{"compound": "tetragonal Pd3Hg", "space_group": "I4/mmm, no. 139", "method": "vdW-DF", "remark": "without LO-TO splitting", "ω_max(Γ) [cm^-1]": 170}